Calculated properties

Formula & Symmetry & System & Functional & Calculated energy gap [eV] \\
\hline
Si$_{7}$Ge$_{4}$Sn$_{3}$ & Cm & +3.6% (010) biaxial strain, out-of-plane dimension fixed & optB88-vdW & 0.00 \\
Pb2Bi2Se5 & P-3m1 & - & r²SCAN+rVV10 & 0.73 \\